{"compound": "NbZr2TiSi4", "space_group": "Pm", "method": "GGA-PBE", "mean bond length between the Nb site and its 7 nearest neighbours [Å]": 2.676}